Calculations on the reaction MoO2Cl2* + AlH2* → AlH2Cl* + MoO2Cl* on Mo(110) with rev-vdW-DF2 (remark: this method puts whole depositions too far uphill) yield a reaction energy (each species adsorbed separately) of -0.16 eV. Calculations on CH3C(C)CC(CH2)CH2(ads) → CH3C(C)CC(CH)CH2(ads) + H(ads) on the Ru(10-15) surface with optB88-vdW//rev-vdW-DF2 (remark: not checked against measurements) yield a reaction energy (each species adsorbed separately) of -0.03 eV. With rev-vdW-DF2//r2SCAN+rVV10, we obtain for the reaction HfI4 → HfI3* + I* at a full inhibitor layer of butanethiol (bound by BuSH → C4H9* + S* + ½ H2; 2.7 per nm²) on bare W(110) slab (in-plane cell area 1.48 nm²) (remark: not checked against measurements; the inhibitors move aside, over an unknown barrier) a reaction energy (from the separated reactants to the adsorbed products) of -1.27 eV. With RPBE//rev-vdW-DF2, we obtain for the reaction H2O* + O* → 2 OH* on Ru/Si-terminated CsCl-type RuSi(110) (remark: not checked against measurements) a reaction energy (each species adsorbed separately) of -0.48 eV. Calculations on the reaction O-H* + HfCl4 → O-HfCl3* + HCl on methylated amorphous SiO2 (a model of SiOCH), with 2.8 Si-CH3 and 1.4 OH per nm² (1.45 nm² cell) with r2SCAN+rVV10 (remark: not checked against measurements; one patch of a glass that a learned potential made; the slab may have a lower form) yield a reaction energy (from the separated reactants to the adsorbed products) of -0.51 eV, a reaction energy (from the separated reactants to the separated products) of -0.18 eV, a reaction energy (from the separated reactants to the separated products, with the surface annealed) of -0.28 eV and a desorption energy of the gaseous product of 0.34 eV. Calculations on the reaction C2H6* → 2 CH3* on Si-terminated C49-TiSi2(021) (axes a < c < b) with RPBE//rev-vdW-DF2 (remark: not checked against measurements) yield a reaction energy (each species adsorbed separately) of -0.50 eV. With rev-vdW-DF2, we obtain for the reaction MoF4* → MoF3* + F* on Si-terminated tetragonal MoSi2(112) (remark: this method puts whole depositions too far uphill) a reaction energy (each species adsorbed separately) of -1.14 eV. Calculations on the surface reaction cyclo[C(CHCH2)CHCHCHCH](ads) → cyclo[C(CHCH)CHCHCHCH](ads) + H(ads) on Rh(111) with rev-vdW-DF2 (remark: not checked against measurements) yield a reaction energy (each species adsorbed separately) of 0.00 eV. Calculations on the loss of one H atom from adsorbed N2H4 to the Ir(111) surface, leaving NH2NH* and H*, at a NH precoverage of 7.8 per nm² (slab cell with a surface area of 1.03 nm²) with RPBE//rev-vdW-DF2 (remark: not checked against measurements; the layer rearranges into a higher form than its reference, and a lower one may exist) yield a reaction energy (each species adsorbed separately) of 0.29 eV. Calculations on the reaction NMe3 → C3H8N* + H* (by C-H scission; NMe3 = trimethylamine) on bare Cu(111) (0.88 nm² cell) with RPBE//r2SCAN+rVV10 (remark: not checked against measurements) yield a reaction energy (from the separated reactants to the adsorbed products, with the surface annealed) of 1.33 eV. With RPBE//rev-vdW-DF2, we obtain for the reaction MoHCp2* → MoCp2* + H* on Si-terminated Mo3Si(110) (remark: this method puts whole depositions too far uphill) a reaction energy (each species adsorbed separately) of 0.37 eV. With optB88-vdW//r2SCAN+rVV10, we obtain for the reaction O-H* + RuO4 → O-RuO3(OH)* on non-crystalline RuO2 skin on Ru(0001) carrying 3.8 OH groups per nm² (native oxide of ruthenium, modelled) (in-plane cell area 1.57 nm²) (remark: not checked against measurements; its electronic state is in doubt; one patch of a glass that a learned potential made; other bonds change too) a reaction energy (from the separated reactants to the adsorbed products, with the surface annealed) of -2.23 eV.